Calculated properties

Compound & Symmetry & System & Functional & Remark & Result \\
\hline
Pd$_{2}$AsTe & No. 187 & - & r²SCAN & - & density of states within about 0.2 eV of the Fermi level 0.523 states/eV per atom; mean Fermi velocity 5.969 10⁵ m/s; shear modulus (Hill average) 21.57 GPa; Young's modulus (Hill average) 60.96 GPa; elastic constant C11 148.5 GPa; elastic constant C12 112.0 GPa \\
CuZrP$_{2}$ & No. 129 & - & MACE-MPA-0 (machine-learned potential) & - & volume 15.0 Å³/atom \\
C$_{12}$H$_{28}$NiP$_{2}$Se$_{4}$ & No. 14 & at a pressure of 4.5 GPa & rVV10 & doubtful: the cell isn't fully relaxed & mean electron mass 2.06 m_e \\
Dy$_{2}$FeRu$_{3}$Si$_{4}$ & No. 21 & - & GGA-PBEsol & - & energy of formation -0.86 eV/atom \\
SrNi$_{2}$Sn$_{2}$ & No. 139 & - & DFT-LDA & - & density of states within about 0.2 eV of the Fermi level 0.649 states/eV per atom \\
Li2BaCrO4 & I-42m & spins up-up-down-down & TPSSh & - & largest spin moment on one atom 1.772 μB \\
VMnPd$_{6}$ & No. 123 & - & HSE & - & theoretical band gap 0.00 eV \\
CuGa$_{4}$AlTe$_{8}$ & No. 111 & -1.5% strain applied along the [001] axis & HSE & - & onset of strong absorption (10 per μm) 2.377 eV; reflectance at 589 nm 28.28 %; refractive index at 589 nm 3.236; extinction coefficient at 589 nm 0.325; refractive index at 193 nm 1.856; extinction coefficient at 193 nm 2.423 \\
BaCaSnAs$_{2}$ & No. 36 & - & HSEsol & - & theoretical band gap 0.96 eV \\
Ir$_{5}$GaAl$_{4}$ & No. 123 & - & r²SCAN & - & elastic constant C33 374.6 GPa; elastic constant C44 125.2 GPa; Poisson's ratio (Hill average) 0.315; longitudinal speed of sound in a polycrystal 5.284 km/s; transverse speed of sound in a polycrystal 2.747 km/s; elastic Debye temperature 384.4 K \\
NiAg$_{8}$ & No. 139 & - & GGA-PBEsol & - & elastic constant C44 61.46 GPa; Poisson's ratio (Hill average) 0.361; longitudinal speed of sound in a polycrystal 4.079 km/s; transverse speed of sound in a polycrystal 1.902 km/s; elastic Debye temperature 253.4 K \\
MnSb4Se7 & C2/m & spins 120° spiral & r²SCAN & doubtful & energy relative to the parallel start -1.491 meV per Mn atom \\
W2Ru5Al & Amm2 & - & HSE12 & - & volume 13.9 Å³/atom \\
InAl4N2P3 & I-4m2 & on the lattice of GaAl4N2P3 & HSE & doubtful & theoretical smallest direct gap 0.403 eV \\
Ru$_{2}$CoNiAl$_{4}$ & No. 99 & - & mBEEF & - & energy of formation -0.79 eV/atom \\
W$_{6}$CoPtNi$_{4}$ & No. 38 & -3% (100) biaxial strain & r²SCAN & - & volume 12.9 Å³/atom \\